Calculated properties

Sc3InN4 [Pmmm], Ga substituting for In (Ga(In)), site fraction 1/4 by GGA-PBEsol => substitution energy E_sub -0.53 eV
4H-SiC, Sb substituting for Si (Sb(Si)) (site 1 of 2), site fraction 1/16 by r2SCAN+D3(BJ)-ATM => substitution energy E_sub 5.18 eV
ZrSnS4 [P-3m1], As substituting for S (site 2 of 4), 1 in 24 by PBE+D3(BJ) => substitution energy E_sub 2.13 eV
AlB2-type TaB2 [P6/mmm], Nb substituting for Ta, under +0.75% of biaxial strain in the (0001) plane, 1 in 8 by GGA-PBE => substitution energy E_sub -0.32 eV
AgAl6 [C2/m], Zn substituting for Ag, 1 in 4 by PET-OMat-S (machine-learned potential) => substitution energy E_sub 0.03 eV
scheelite HfGeO4, Al substituting for Ge (Al(Ge)), site fraction 1/4 by GGA-PBEsol => substitution energy E_sub -1.17 eV
ZrAl3 [C2/m], Hf substituting for Zr (Hf(Zr)), site fraction 1/8 by GGA-PBEsol => substitution energy E_sub 0.39 eV
zincblende BP [F-43m], O substituting for P (O(P)), site fraction 1/27 by MACE-MPA-0 (machine-learned potential) => substitution energy E_sub -0.13 eV
RuNiAl4 [R-3m], Pd substituting for Ru, 1 in 4 by GGA-PBE (remark: doubtful: it includes the strain energy of another functional's geometry) => substitution energy E_sub -0.93 eV
Co9S8 [I4/mmm], Cu substituting for Co (Cu(Co)) (6-fold site), site fraction 1/18 by DFT-LDA (remark: doubtful: it includes the strain energy of another functional's geometry) => substitution energy E_sub 1.58 eV
Al4P3As [Amm2], C substituting for As, under -1.2% of biaxial strain in the (001) plane, 1 in 4 by PBE+D3 => substitution energy E_sub 1.85 eV
LaBiO3 [R3c], Sn substituting for Bi, 1 in 6 by PET-OMat-S (machine-learned potential) => substitution energy E_sub 0.09 eV